## monoclinic hafnium(IV) oxide, pair made of copper at an interstitial site and a carbon-for-oxygen substitution, charge -1, on the O site with 4 Hf at 2.14 to 2.25 Å, atom: Hf with 6 O at 2.10 to 2.38 Å, 1 C at 2.16 Å and 1 Cu at 2.57 Å, 2.2 Å from the defect
HSE06 ΔSCF on r2SCAN geometries results
remark: such values missed their lab check, which had only other elements; the frozen core may make Hf's shifts 10 to 20% too large
E_B(Hf 4f) − E_B(Hf 4f, perfect crystal): -1.25 eV